Simulation summary

La2 O12 Pb1 Ti4 in Amm2, No. 38 | HSE06 | electronic permittivity: 5.38 | lowest optical vibration at Γ: 42 cm⁻¹ | highest vibration at Γ, with the longitudinal shift: 849 cm⁻¹
MgSbSe2Cl in P21/m | HSE06+D3 | electronic permittivity: 6.30 | lowest optical vibration at Γ: 52 cm⁻¹ | highest vibration at Γ, with the longitudinal shift: 343 cm⁻¹
Sc2TiO5 in Cmcm | r²SCAN | electronic permittivity: 4.44 | lowest optical vibration at Γ: 102 cm⁻¹ | highest vibration at Γ, with the longitudinal shift: 861 cm⁻¹ | lowest polar vibration: 144 cm⁻¹ | static birefringence: 1.57
MnZrF<sub>6</sub> (manganese hexafluorozirconate) in R-3, No. 148 | PBEsol+U (remark: relaxed again into space group Fm-3m, with a volume 22% larger than its try's) | electronic permittivity: 2.15 | lowest optical vibration: 20 cm⁻¹
B2 Ba2 O6 Sr1 in C2/c, No. 15 | r2SCAN0 | electronic permittivity: 2.84 | lowest optical vibration at Γ: 38 cm⁻¹ | highest vibration at Γ, with the longitudinal shift: 1379 cm⁻¹
Bi13O20 in P23 | r²SCAN | electronic permittivity: 5.93 | lowest optical vibration: -55 cm⁻¹ | highest vibration at Γ, with the longitudinal shift: 650 cm⁻¹
Mo1 O4 Ta1 in I4<sub>1</sub>md, No. 109 | HSE06, on the structure from r2SCAN+U | electronic permittivity: 5.66
Li2 Mg1 Si1 Te4 in I-4, No. 82 | r²SCAN | electronic permittivity: 5.49 | lowest optical vibration at Γ: 47 cm⁻¹ | highest vibration at Γ, with the longitudinal shift: 368 cm⁻¹
NaAlTi7O16 in Pmm2 | B3LYP | electronic permittivity: 3.78 | lowest optical vibration at Γ: 54 cm⁻¹ | highest vibration at Γ, with the longitudinal shift: 889 cm⁻¹
Al1 Cd2 Li1 Te4 in Pmn2<sub>1</sub>, No. 31 | r²SCAN | electronic permittivity: 6.37
LaHfO2N in Pnma | r²SCAN | electronic permittivity: 6.02 | lowest optical vibration: 71 cm⁻¹ | highest vibration at Γ, with the longitudinal shift: 788 cm⁻¹
Ca1 N3 O3 Sc1 Ta2 in R3, No. 146 | HSE06 | electronic permittivity: 6.22 | lowest optical vibration at Γ: 126 cm⁻¹ | highest vibration at Γ, with the longitudinal shift: 983 cm⁻¹
Li2 Na1 O4 P1 in Pmn2<sub>1</sub>, No. 31 | r²SCAN | electronic permittivity: 2.38 | lowest optical vibration at Γ: 128 cm⁻¹ | highest vibration at Γ, with the longitudinal shift: 1130 cm⁻¹ | mean frequency of the polar vibrations: 273 cm⁻¹
Br3 Cl16 Li1 Rb4 Sn8 Te1 in P1, No. 1 | HSEsol | electronic permittivity: 4.01 | lowest optical vibration at Γ: 14 cm⁻¹ | highest vibration at Γ, with the longitudinal shift: 387 cm⁻¹
Ga2 N4 Sr1 Ti1 in P3<sub>1</sub>21, No. 152 | r²SCAN | electronic permittivity: 6.25 | lowest optical vibration at Γ: 87 cm⁻¹ | highest vibration at Γ, with the longitudinal shift: 794 cm⁻¹ | mean frequency of the polar vibrations: 343 cm⁻¹
C6 Li2 Pd1 in R-3m, No. 166 | HSE06 | electronic permittivity: 3.83 | lowest optical vibration at Γ: 178 cm⁻¹ | highest vibration at Γ, with the longitudinal shift: 2142 cm⁻¹
WMoS4 in P-6m2 | r²SCAN | electronic permittivity: 11.19
Ba4 Hf1 O12 Ti3 in R3m, No. 160 | r²SCAN | electronic permittivity: 4.97 | lowest optical vibration at Γ: 89 cm⁻¹ | highest vibration at Γ, with the longitudinal shift: 768 cm⁻¹ | mean frequency of the polar vibrations: 200 cm⁻¹
Cd1 F5 Lu1 in R-3, No. 148 | PBE0 | electronic permittivity: 2.41 | lowest optical vibration at Γ: 49 cm⁻¹ | highest vibration at Γ, with the longitudinal shift: 545 cm⁻¹
BaZnBe2(BO3)2F2 in P-3 | HSE06 | electronic permittivity: 2.80 | lowest optical vibration at Γ: 93 cm⁻¹ | highest vibration at Γ, with the longitudinal shift: 1402 cm⁻¹
Ba6 Ga2 Mg2 O30 Os1 Sr4 Ta2 W3 in Immm, No. 71 | r2SCAN+U | electronic permittivity: 6.34 | lowest optical vibration: 60 cm⁻¹ | highest vibration at Γ, with the longitudinal shift: 833 cm⁻¹ | largest principal Born charge of W: 17.27 e | largest principal refractive index: 2.98
Cu1 Gd2 O6 Ti1 in P2<sub>1</sub>/c, No. 14 | HSE06, on the structure from r2SCAN+U | electronic permittivity: 4.92
O12 Si5 Ti1 in C2, No. 5 | r²SCAN | electronic permittivity: 2.58 | lowest optical vibration at Γ: 46 cm⁻¹ | highest vibration at Γ, with the longitudinal shift: 1225 cm⁻¹
Be1 Bi2 O4 in Fddd, No. 70 | r2SCANh | electronic permittivity: 5.71 | lowest optical vibration at Γ: -123 cm⁻¹ | highest vibration at Γ, with the longitudinal shift: 853 cm⁻¹
BaCa(O2)2 in P-1 | r²SCAN | electronic permittivity: 3.33 | lowest optical vibration at Γ: 97 cm⁻¹ | highest vibration at Γ, with the longitudinal shift: 930 cm⁻¹
BaSO<sub>3</sub> (barium sulfite) in R3m, No. 160 | r²SCAN | electronic permittivity: 3.04 | lowest optical vibration at Γ: 91 cm⁻¹ | highest vibration at Γ, with the longitudinal shift: 995 cm⁻¹ | mean frequency of the polar vibrations: 126 cm⁻¹
V<sub>2</sub>O<sub>5</sub> (vanadium(V) oxide) in P2<sub>1</sub>/c, No. 14 | r2SCANh | electronic permittivity: 4.78 | lowest optical vibration at Γ: 60 cm⁻¹ | highest vibration at Γ, with the longitudinal shift: 1118 cm⁻¹ | largest principal Born charge of V: 9.00 e | largest principal refractive index: 2.38 [experiment: V2O5 (Pmmn): electronic permittivity 4]
SrLa2O4 in Pnma | r²SCAN | electronic permittivity: 4.17 | lowest optical vibration at Γ: 51 cm⁻¹ | highest vibration at Γ, with the longitudinal shift: 568 cm⁻¹ | mean frequency of the polar vibrations: 122 cm⁻¹
Ba1 F5 N1 W1 in Pmn2<sub>1</sub>, No. 31 | HSE06 | electronic permittivity: 2.71 | lowest optical vibration at Γ: 37 cm⁻¹ | highest vibration at Γ, with the longitudinal shift: 1091 cm⁻¹
Bi1 Ga1 O3 in R3c, No. 161 | r²SCAN | electronic permittivity: 5.51 | lowest optical vibration at Γ: 81 cm⁻¹ | highest vibration at Γ, with the longitudinal shift: 690 cm⁻¹ | mean frequency of the polar vibrations: 136 cm⁻¹
Ag2 Cr3 Hf4 O24 Si3 in R32, No. 155 | r²SCAN | electronic permittivity: 3.76 | lowest optical vibration: 29 cm⁻¹ | highest vibration at Γ, with the longitudinal shift: 1115 cm⁻¹ | largest principal refractive index: 1.96 | largest principal Born charge of Hf: 6.30 e
Al1 As1 Ca1 O4 in Ccc2, No. 37 | r²SCAN | electronic permittivity: 3.15 | lowest optical vibration at Γ: 69 cm⁻¹ | highest vibration at Γ, with the longitudinal shift: 892 cm⁻¹